Relaxed structures from a DFT study of the O vacancy at the threading mixed (a+c) dislocation in ZnO (P63mc)

They can include metastable forms and reference structures, such as a clean host or a free molecule. Learned potentials proposed many of the starting structures, and made any amorphous part.

The defect in the dipole's cell (O335Zn336), relaxed in r2SCAN:
671
Lattice="19.4025 -19.5811 2.2742 19.1206 19.5811 -3.3933 0 0 10.4225" pbc="T T T"
O 21.904 9.303 -1.965
O 17.099 12.115 -2.017
O 23.555 12.129 -1.99
O 15.591 15.005 -1.968
O 20.346 12.112 -1.932
Zn 28.387 7.477 -1.756
O 18.885 14.925 -1.826
O 22.129 14.933 -1.819
Zn 13.819 10.288 -1.666
Zn 26.742 10.246 -1.612
O 17.648 17.731 -1.612
O 20.864 17.721 -1.606
Zn 15.462 13.08 -1.474
Zn 26.987 4.739 -1.373
Zn 25.181 7.48 -1.429
Zn 17.027 10.216 -1.432
Zn 23.527 10.26 -1.39
Zn 25.187 13.059 -1.404
Zn 18.706 7.422 -1.317
Zn 21.971 7.457 -1.286
Zn 20.288 10.232 -1.333
Zn 18.716 13.024 -1.305
Zn 21.964 13.044 -1.285
Zn 23.788 4.682 -1.155
Zn 17.246 15.832 -1.188
Zn 28.913 2.135 -1.05
Zn 20.541 4.669 -1.11
Zn 20.513 15.83 -1.128
Zn 35.725 0.917 -0.987
Zn 32.531 1.285 -0.973
Zn 25.766 1.929 -0.909
Zn 19.268 18.628 -0.893
Zn 19.363 1.911 -0.825
Zn 22.568 1.911 -0.836
Zn 30.65 -0.518 -0.734
O 32.955 4.811 -0.659
Zn 21.336 -0.88 -0.49
Zn 24.535 -0.876 -0.522
Zn 27.702 -0.818 -0.542
O 8.448 1.943 -0.517
O 11.65 1.891 -0.534
Zn 34.597 3.764 -0.472
O 7.215 4.708 -0.288
Zn 26.587 -3.655 -0.174
Zn 13.009 0.563 -0.218
O 31.7 -4.4 -0.139
O 10.55 4.627 -0.127
O 9.029 7.48 -0.085
Zn 29.875 -3.543 0.018
Zn 3.639 0.919 0.028
Zn 6.842 0.934 0.01
Zn 10.025 0.88 -0.002
O 29.919 4.78 -0.017
Zn 28.385 -6.427 0.149
O 10.697 10.322 0.053
Zn 17.036 -3.734 0.152
Zn 5.579 3.734 0.244
O 12.308 7.389 0.165
O 28.291 7.531 0.211
Zn 8.83 3.716 0.305
O 13.871 10.31 0.33
Zn 31.62 4.057 0.448
O 13.959 4.409 0.35
Zn 7.362 6.541 0.434
O 26.673 10.296 0.358
Zn 31.619 -6.327 0.461
Zn 12.126 3.575 0.514
O 15.477 7.366 0.481
O 25.137 7.487 0.539
O 15.507 13.118 0.517
O 12.341 -4.723 0.641
O 26.906 4.706 0.595
Zn 10.595 6.47 0.601
Zn 29.965 6.621 0.629
O 17.06 10.237 0.557
O 20.287 10.25 0.647
O 23.492 10.287 0.584
O 25.126 13.117 0.57
Zn 15.586 -6.569 0.691
O 33.835 -1.731 0.692
O 18.729 7.41 0.671
O 21.964 7.449 0.692
O 18.722 13.064 0.679
O 21.935 13.088 0.693
O 10.737 -7.479 0.805
O 17.259 4.555 0.773
O 23.775 4.648 0.822
Zn 12.234 9.281 0.79
Zn 28.345 9.381 0.823
O 17.263 15.898 0.804
Zn 14.013 -9.341 0.949
Zn 33.325 -3.649 0.878
O 28.975 1.986 0.913
O 20.551 4.626 0.875
Zn 13.829 6.329 0.933
O 20.491 15.889 0.855
Zn 14.045 -3.931 1.048
O 35.741 1.006 1.001
O 32.575 1.325 0.991
Zn 13.802 12.2 0.955
O 22.594 1.851 1.146
O 25.801 1.857 1.069
Zn 26.795 6.596 1.08
Zn 15.405 9.268 1.067
Zn 25.134 9.353 1.129
O 19.231 18.694 1.087
O 7.591 -7.471 1.188
Zn 12.42 -6.589 1.224
O 9.293 -4.682 1.213
O 30.627 -0.585 1.202
O 16.171 1.726 1.184
O 19.383 1.837 1.161
Zn 28.574 3.888 1.177
Zn 17.085 6.477 1.249
Zn 18.664 9.301 1.245
Zn 17.072 12.107 1.201
Zn 23.568 12.134 1.248
Zn 15.57 14.952 1.236
Zn 23.599 6.542 1.318
Zn 21.918 9.329 1.27
Zn 20.338 12.109 1.298
Zn 10.809 -9.332 1.408
O 27.722 -0.916 1.428
Zn 35.502 -0.909 1.411
Zn 15.589 3.632 1.354
Zn 20.36 6.528 1.369
Zn 18.871 14.897 1.396
Zn 22.118 14.913 1.413
O 6.196 -4.635 1.471
O 11.331 -1.943 1.517
O 21.354 -0.953 1.493
O 24.561 -0.949 1.458
Zn 18.914 3.734 1.549
Zn 25.412 3.754 1.464
O 34.512 3.88 1.504
O 14.929 -1.364 1.558
O 18.13 -1.012 1.56
Zn 32.508 -0.624 1.589
Zn 22.187 3.746 1.571
Zn 17.635 17.68 1.617
Zn 20.843 17.687 1.622
Zn 9.246 -6.568 1.708
O 8.162 -1.818 1.657
O 12.967 0.593 1.737
Zn 10.943 -3.833 1.765
O 23.365 -3.741 1.781
O 26.632 -3.736 1.817
O 4.957 -1.83 1.751
Zn 27.47 1.022 1.762
Zn 30.703 1.53 1.752
Zn 34.213 1.978 1.81
O 20.145 -3.747 1.865
Zn 17.828 0.914 1.925
Zn 21.004 0.955 1.893
Zn 24.222 0.962 1.852
O 20.132 -14.889 2.042
O 23.349 -14.882 1.96
O 21.913 -6.535 2.037
O 25.155 -6.527 2.006
O 29.961 -3.651 2.024
O 3.658 0.965 2.011
O 6.868 0.988 1.991
O 10.043 0.958 1.971
O 21.901 -12.11 2.12
O 25.147 -12.094 2.085
O 23.574 -9.318 2.103
O 26.836 -9.296 2.141
O 28.426 -6.472 2.137
O 16.974 -3.87 2.114
Zn 7.818 -3.709 2.09
Zn 14.852 0.641 2.106
O 20.35 -9.331 2.219
O 18.704 -6.576 2.235
Zn 4.626 -3.719 2.229
Zn 22.972 -1.841 2.207
Zn 26.172 -1.829 2.199
Zn 29.385 -1.729 2.152
O 5.601 3.783 2.23
Zn 19.827 -18.685 2.344
O 16.994 -14.821 2.264
O 18.701 -12.083 2.303
Zn 19.775 -1.847 2.273
Zn 13.053 -1.455 2.34
Zn 9.825 -0.969 2.345
O 31.41 3.624 2.262
O 8.872 3.785 2.296
Zn 16.59 -1.962 2.376
Zn 6.581 -0.917 2.429
O 7.384 6.581 2.418
Zn 21.759 -15.878 2.549
O 17.13 -9.31 2.498
O 31.681 -6.326 2.465
Zn 21.776 -4.635 2.528
Zn 24.995 -4.619 2.493
Zn 3.357 -0.933 2.477
O 12.208 3.68 2.518
O 15.516 -12.045 2.649
Zn 28.283 -4.547 2.609
Zn 33.07 4.638 2.643
O 10.637 6.508 2.589
O 29.886 6.471 2.603
Zn 18.579 -15.9 2.678
Zn 23.534 -13.056 2.682
Zn 25.203 -10.232 2.734
Zn 23.544 -7.435 2.678
Zn 26.781 -7.402 2.713
O 15.496 -6.533 2.657
Zn 18.639 -4.679 2.713
Zn 11.728 1.744 2.686
Zn 2.057 1.857 2.737
Zn 5.269 1.886 2.705
Zn 8.484 1.877 2.714
Zn 20.325 -13.076 2.785
Zn 21.986 -10.262 2.78
Zn 28.44 -10.226 2.834
Zn 20.358 -7.461 2.802
O 12.277 9.286 2.787
O 28.274 9.298 2.789
O 13.928 -9.292 2.917
Zn 30.031 -7.356 2.91
O 13.848 -3.657 2.901
O 33.401 -3.568 2.886
Zn 7.229 4.677 2.937
O 13.883 6.329 2.937
Zn 17.162 -13.034 3.05
Zn 18.788 -10.247 2.977
Zn 31.586 -4.408 3.04
O 26.715 6.519 3.048
O 13.858 12.196 2.958
O 12.326 -12.032 3.126
Zn 17.174 -7.451 3.1
O 28.415 3.726 3.14
Zn 10.53 4.583 3.084
Zn 9.003 7.472 3.133
O 15.446 9.251 3.064
O 25.09 9.316 3.099
O 12.333 -6.497 3.193
Zn 15.509 -4.646 3.202
O 17.118 6.438 3.24
O 18.681 9.283 3.23
O 21.905 9.305 3.247
O 17.104 12.111 3.194
O 23.556 12.131 3.221
O 15.61 14.99 3.241
Zn 15.608 -10.219 3.333
O 20.353 6.485 3.35
O 23.554 6.486 3.293
Zn 10.653 10.324 3.267
O 20.347 12.115 3.279
O 10.735 -9.271 3.375
O 35.462 -0.841 3.389
O 15.651 3.555 3.362
O 25.317 3.661 3.439
Zn 30.159 4.658 3.362
Zn 12.243 7.376 3.373
Zn 28.401 7.455 3.44
O 18.886 14.932 3.385
O 22.129 14.936 3.393
Zn 14.02 -12.95 3.489
O 18.917 3.667 3.54
Zn 13.844 4.406 3.53
Zn 13.819 10.286 3.544
Zn 14.009 -7.453 3.562
O 32.464 -0.545 3.558
O 22.142 3.672 3.554
Zn 26.75 10.238 3.601
O 20.856 17.73 3.606
O 17.632 17.75 3.605
O 9.163 -6.495 3.675
O 10.803 -3.695 3.73
O 27.343 0.901 3.749
O 30.546 1.285 3.702
Zn 15.417 7.356 3.692
Zn 15.467 13.068 3.742
Zn 12.415 -10.198 3.78
O 24.14 0.87 3.833
O 34.183 2.122 3.792
Zn 26.921 4.743 3.839
Zn 25.18 7.484 3.784
Zn 17.029 10.213 3.78
Zn 23.528 10.262 3.821
Zn 25.192 13.056 3.808
Zn 12.51 -4.666 3.889
Zn 33.828 -1.849 3.858
O 17.785 0.84 3.903
O 20.953 0.874 3.873
Zn 18.705 7.422 3.895
Zn 21.968 7.46 3.925
Zn 20.288 10.235 3.878
Zn 18.717 13.029 3.905
Zn 21.965 13.047 3.926
Zn 17.22 4.609 3.981
Zn 17.25 15.843 4.025
Zn 10.841 -7.441 4.053
O 7.73 -3.628 4.062
O 14.772 0.587 4.067
Zn 20.531 4.67 4.101
Zn 23.762 4.685 4.058
Zn 20.515 15.835 4.083
O 4.571 -3.654 4.207
O 22.925 -1.915 4.187
O 26.132 -1.913 4.18
O 29.309 -1.888 4.152
Zn 35.69 0.936 4.235
Zn 32.458 1.388 4.215
Zn 28.863 2.097 4.159
O 19.84 -18.632 4.328
O 19.722 -1.925 4.252
O 12.964 -1.314 4.304
O 9.733 -0.876 4.332
Zn 25.747 1.922 4.29
Zn 19.262 18.636 4.32
Zn 7.637 -7.456 4.435
O 16.59 -2.092 4.354
O 6.509 -0.841 4.41
Zn 30.681 -0.575 4.383
Zn 16.153 1.86 4.393
Zn 19.359 1.91 4.386
Zn 22.559 1.909 4.372
O 21.762 -15.83 4.531
Zn 9.328 -4.712 4.461
O 21.716 -4.682 4.504
O 24.967 -4.663 4.477
O 3.305 -0.869 4.457
O 28.292 -4.601 4.609
O 32.814 4.755 4.579
O 18.557 -15.834 4.658
O 23.534 -13.019 4.661
O 25.205 -10.214 4.716
O 23.519 -7.446 4.656
O 26.794 -7.411 4.7
Zn 6.195 -4.654 4.711
O 18.54 -4.746 4.681
Zn 21.332 -0.883 4.72
Zn 24.531 -0.881 4.687
Zn 27.702 -0.826 4.661
O 2.004 1.912 4.717
O 5.224 1.941 4.685
O 8.446 1.945 4.695
O 11.65 1.892 4.678
O 20.301 -13.037 4.761
O 21.958 -10.244 4.754
O 28.47 -10.209 4.823
O 20.295 -7.477 4.772
Zn 11.251 -2.067 4.759
Zn 14.893 -1.292 4.791
Zn 18.112 -0.905 4.782
Zn 34.525 3.81 4.821
O 18.731 -10.242 4.946
O 30.086 -7.359 4.912
Zn 8.126 -1.871 4.888
O 7.211 4.708 4.924
O 17.1 -13 5.016
Zn 23.34 -3.679 5.008
Zn 26.584 -3.664 5.035
Zn 4.93 -1.865 4.981
Zn 13.009 0.564 4.994
Zn 18.261 -17.73 5.101
O 17.077 -7.501 5.068
O 31.696 -4.41 5.072
Zn 20.143 -3.672 5.097
O 10.548 4.628 5.084
O 9.027 7.479 5.126
Zn 23.383 -14.913 5.195
Zn 25.136 -6.48 5.236
O 15.351 -4.767 5.156
Zn 29.867 -3.561 5.225
Zn 3.633 0.923 5.241
Zn 6.839 0.937 5.222
Zn 10.024 0.882 5.21
Zn 20.185 -14.927 5.286
Zn 25.151 -12.096 5.315
O 15.512 -10.265 5.299
Zn 23.58 -9.294 5.338
Zn 21.917 -6.486 5.273
O 29.985 4.661 5.316
O 10.697 10.321 5.264
Zn 21.933 -12.116 5.358
Zn 26.815 -9.278 5.367
Zn 28.381 -6.437 5.36
Zn 17.032 -3.74 5.365
O 12.307 7.389 5.377
O 28.303 7.493 5.406
Zn 17.051 -14.893 5.504
O 13.898 -13.058 5.45
Zn 18.758 -12.107 5.546
Zn 20.381 -9.312 5.46
O 13.897 -7.514 5.527
Zn 18.737 -6.53 5.48
Zn 5.573 3.736 5.457
Zn 8.828 3.717 5.517
O 13.871 10.31 5.541
O 13.957 4.41 5.561
Zn 7.359 6.542 5.646
O 26.681 10.282 5.569
O 12.322 -10.273 5.744
Zn 17.185 -9.339 5.745
Zn 31.617 -6.337 5.672
Zn 12.125 3.575 5.725
O 15.476 7.367 5.692
O 15.503 13.124 5.732
O 26.882 4.698 5.807
Zn 10.594 6.47 5.813
Zn 29.975 6.564 5.839
O 25.143 7.482 5.753
O 17.059 10.239 5.769
O 23.495 10.285 5.795
O 25.13 13.111 5.781
Zn 15.573 -12.129 5.896
Zn 15.581 -6.581 5.904
O 12.337 -4.735 5.851
O 33.844 -1.751 5.866
O 18.728 7.412 5.882
O 21.963 7.45 5.903
O 20.287 10.249 5.858
O 18.722 13.063 5.889
O 21.937 13.085 5.904
O 10.741 -7.499 6.017
Zn 31.629 3.833 5.958
O 17.256 4.556 5.984
O 23.761 4.648 6.034
Zn 12.234 9.281 6.002
Zn 28.35 9.347 6.027
O 17.261 15.892 6.015
Zn 33.343 -3.693 6.056
O 28.907 1.923 6.132
O 32.301 1.893 6.135
O 20.544 4.628 6.087
Zn 13.829 6.329 6.145
O 20.491 15.887 6.066
Zn 14.005 -9.356 6.165
O 35.631 1.048 6.233
Zn 13.801 12.198 6.168
Zn 14.043 -3.947 6.259
O 25.77 1.856 6.275
Zn 26.802 6.592 6.298
Zn 15.404 9.268 6.279
Zn 25.137 9.349 6.34
O 19.234 18.69 6.299
Zn 12.428 -12.122 6.368
O 7.595 -7.478 6.401
Zn 12.42 -6.599 6.438
O 9.294 -4.69 6.425
O 30.67 -0.643 6.369
O 16.168 1.727 6.395
O 19.377 1.837 6.372
O 22.581 1.852 6.356
Zn 28.518 3.83 6.369
Zn 17.07 12.11 6.413
Zn 17.084 6.478 6.461
Zn 23.598 6.544 6.529
Zn 18.663 9.303 6.457
Zn 21.918 9.329 6.481
Zn 20.338 12.109 6.509
Zn 23.57 12.132 6.459
Zn 15.558 14.961 6.45
Zn 10.824 -9.353 6.621
O 27.729 -0.926 6.64
Zn 35.484 -0.888 6.62
Zn 15.587 3.632 6.566
Zn 20.359 6.53 6.581
Zn 18.871 14.894 6.608
Zn 22.119 14.911 6.624
O 6.197 -4.636 6.683
O 11.331 -1.948 6.729
O 21.353 -0.955 6.705
O 24.562 -0.95 6.67
Zn 25.389 3.753 6.683
O 14.929 -1.361 6.77
O 18.129 -1.013 6.771
Zn 18.91 3.734 6.762
Zn 22.176 3.746 6.786
O 34.429 3.975 6.79
Zn 17.641 17.67 6.826
Zn 20.846 17.683 6.834
Zn 9.253 -6.577 6.918
O 8.162 -1.82 6.869
Zn 32.454 -0.957 6.863
O 12.965 0.592 6.949
Zn 30.571 1.283 6.918
Zn 10.944 -3.838 6.977
O 23.365 -3.744 6.993
O 26.633 -3.744 7.028
O 4.954 -1.828 6.962
Zn 27.397 0.996 6.994
Zn 34.096 2.055 6.998
O 18.195 -17.666 7.081
O 20.142 -3.751 7.076
Zn 17.823 0.912 7.136
Zn 20.995 0.953 7.105
Zn 24.198 0.958 7.065
O 23.339 -14.882 7.174
O 21.909 -6.538 7.249
O 25.153 -6.53 7.217
O 29.964 -3.652 7.233
O 3.644 0.969 7.224
O 6.863 0.988 7.202
O 10.041 0.957 7.182
O 20.109 -14.89 7.26
O 21.893 -12.113 7.332
O 25.143 -12.095 7.296
O 23.57 -9.321 7.315
O 28.426 -6.475 7.349
O 16.969 -3.873 7.326
Zn 7.821 -3.713 7.301
Zn 14.849 0.641 7.318
O 20.341 -9.335 7.43
O 26.834 -9.297 7.353
O 18.696 -6.584 7.447
Zn 4.628 -3.719 7.441
Zn 22.97 -1.845 7.417
Zn 26.166 -1.842 7.406
Zn 29.362 -1.753 7.373
O 5.595 3.784 7.442
O 16.935 -14.828 7.474
O 18.683 -12.089 7.513
Zn 19.773 -1.85 7.484
O 8.87 3.784 7.508
Zn 19.817 -18.681 7.561
Zn 16.589 -1.964 7.586
Zn 13.055 -1.459 7.551
Zn 9.825 -0.971 7.556
Zn 6.581 -0.918 7.64
O 7.384 6.581 7.629
O 17.11 -9.327 7.712
O 31.681 -6.326 7.676
Zn 21.774 -4.637 7.739
Zn 24.994 -4.624 7.705
Zn 3.354 -0.931 7.689
O 12.208 3.68 7.729
Zn 21.744 -15.874 7.763
Zn 28.284 -4.554 7.823
Zn 32.792 4.749 7.814
O 10.637 6.508 7.801
O 29.866 6.545 7.803
Zn 18.542 -15.889 7.891
Zn 23.528 -13.055 7.893
O 15.461 -12.082 7.86
Zn 25.2 -10.233 7.946
Zn 23.541 -7.438 7.889
Zn 26.78 -7.404 7.925
O 15.488 -6.538 7.868
Zn 18.635 -4.685 7.923
Zn 11.726 1.744 7.897
Zn 2.036 1.859 7.946
Zn 5.261 1.886 7.915
Zn 8.48 1.876 7.925
Zn 20.313 -13.074 7.997
Zn 21.98 -10.263 7.991
Zn 28.439 -10.226 8.045
Zn 20.353 -7.465 8.012
O 12.277 9.287 7.999
O 28.265 9.315 7.996
O 13.913 -9.302 8.129
Zn 30.032 -7.358 8.124
O 13.844 -3.661 8.108
O 33.396 -3.55 8.072
Zn 7.225 4.677 8.147
O 13.883 6.329 8.149
Zn 18.778 -10.251 8.188
O 13.856 12.198 8.169
Zn 17.135 -13.033 8.252
O 12.299 -12.05 8.327
Zn 17.164 -7.464 8.309
Zn 31.594 -4.411 8.257
O 28.502 3.751 8.323
Zn 10.529 4.583 8.294
O 26.72 6.515 8.266
Zn 9.003 7.473 8.344
O 15.445 9.252 8.275
O 25.088 9.313 8.31
O 12.329 -6.503 8.406
Zn 15.505 -4.651 8.414
Zn 30.262 4.687 8.397
O 18.68 9.284 8.442
Zn 15.584 -10.252 8.539
O 17.119 6.438 8.451
O 23.556 6.483 8.504
Zn 10.654 10.327 8.478
O 10.73 -9.281 8.585
O 35.459 -0.857 8.595
O 15.653 3.556 8.574
O 20.355 6.484 8.562
Zn 12.243 7.377 8.584
Zn 13.963 -13.031 8.713
O 32.424 -0.621 8.747
O 25.36 3.672 8.658
Zn 13.844 4.406 8.742
Zn 14.003 -7.464 8.775
O 18.924 3.669 8.753
O 22.159 3.676 8.768
O 9.163 -6.499 8.885
O 10.803 -3.698 8.941
O 30.625 1.345 8.883
Zn 15.418 7.356 8.904
Zn 12.406 -10.223 8.989
O 24.159 0.88 9.047
O 27.386 0.928 8.977
O 34.2 2.08 8.971
Zn 12.508 -4.672 9.101
Zn 33.85 -1.86 9.138
O 17.788 0.843 9.114
O 20.961 0.879 9.085
Zn 17.223 4.609 9.192
Zn 10.838 -7.453 9.263
O 7.731 -3.631 9.273
O 14.773 0.589 9.279
O 4.573 -3.658 9.418
O 22.93 -1.909 9.396
O 26.138 -1.904 9.385
O 29.319 -1.863 9.357
O 19.8 -18.617 9.546
O 19.726 -1.92 9.463
O 12.966 -1.316 9.515
O 9.735 -0.878 9.543
Zn 7.641 -7.468 9.644
O 16.593 -2.087 9.564
O 6.511 -0.844 9.621
Zn 16.154 1.861 9.604
O 21.747 -15.827 9.743
Zn 9.329 -4.717 9.672
O 21.721 -4.677 9.714
O 24.972 -4.657 9.689
O 3.307 -0.872 9.669
O 28.299 -4.588 9.821
O 18.517 -15.817 9.868
O 23.535 -13.02 9.871
O 25.208 -10.213 9.927
O 23.523 -7.443 9.867
O 26.798 -7.406 9.912
Zn 6.197 -4.659 9.922
O 18.546 -4.738 9.89
O 2.013 1.91 9.925
O 5.228 1.94 9.895
O 20.304 -13.036 9.971
O 21.963 -10.243 9.965
O 28.472 -10.208 10.035
O 20.301 -7.472 9.982
Zn 11.252 -2.07 9.969
Zn 14.896 -1.289 10.001
Zn 18.115 -0.902 9.993
O 30.087 -7.355 10.124
Zn 8.128 -1.874 10.098
O 17.112 -12.973 10.216
O 18.74 -10.232 10.156
Zn 23.344 -3.674 10.219
Zn 4.933 -1.869 10.192
Zn 18.206 -17.715 10.3
O 17.085 -7.484 10.276
Zn 20.148 -3.666 10.308
Zn 23.373 -14.914 10.404
Zn 25.139 -6.476 10.447
O 15.353 -4.756 10.368
Zn 20.161 -14.928 10.491
Zn 25.151 -12.096 10.526
O 15.527 -10.228 10.504
Zn 23.583 -9.292 10.549
Zn 21.922 -6.481 10.484
Zn 21.935 -12.116 10.569
Zn 26.818 -9.274 10.578
Zn 17.012 -14.861 10.72
O 13.913 -12.941 10.677
Zn 20.39 -9.306 10.672
O 13.901 -7.496 10.739
Zn 18.745 -6.521 10.689
Zn 18.769 -12.097 10.758
O 12.317 -10.225 10.954
Zn 17.2 -9.319 10.952
Zn 15.602 -12.091 11.102
Zn 12.409 -12.067 11.58
O 18.211 -17.667 12.278
